compound & symmetry & method & remark & enthalpy of formation [eV atom⁻¹] \\
\hline
TlCsGeCl5Br & Imm2, No. 44 & DFT-r2SCAN & - & -1.35 \\
In2Al4AsP3Sb2 & C2 & DFT (LDA) & - & -0.32 \\
LuInV2O8 & I-4 & DFT-HSE06 & - & -2.55 \\
SrGe2Se3 & P-3m1, No. 164 & PET-OMat-S (machine-learned potential) & - & -0.77 \\
Zn2BaSi2 & P-3m1, No. 164 & DFT-r2SCAN & - & -0.09 \\
Al8Sr3Ba & P3m1, No. 156 & DFT-PBEsol & - & -0.25 \\
AlGaPSb & R3m, No. 160 & LAK & - & -0.39 \\
CuCrSe4 & P2/m, No. 10 & MACE-MPA-0 (machine-learned potential) & - & -0.26 \\
SnIrNb & F-43m, No. 216 & DFT-r2SCAN & - & -0.67 \\
RuMo2NbN4 & P3m1, No. 156 & DFT-PBEsol & doubtful & -0.49 \\
Cu2GaAlSe4 & I-4 & PET-OMat-S (machine-learned potential) & - & -0.55 \\
Zn2MgSrGe2 & P-3m1, No. 164 & DFT-HSE06 & doubtful: it includes the strain energy of another functional's geometry & -0.35 \\
SrMgSe4 & I222 & MACE-MPA-0 (machine-learned potential) & - & -0.99 \\
Ru2Ti2C3 & C2/m, No. 12 & DFT-PBEsol & - & -0.35 \\
Zr2S2SeTe & P3m1, No. 156 & rVV10 & - & -1.38 \\
TaNbW2C2 & P3m1 & r2SCAN-L & doubtful: it includes the strain energy of another functional's geometry & -0.34 \\